Task: estimate the HSE06 result for interstitial argon in cubic lanthanum oxide (space group #206) (remark: the guest may have taken a host atom's site).
Answer: minimum Ar–O interatomic distance in charge state +2 2.73 Å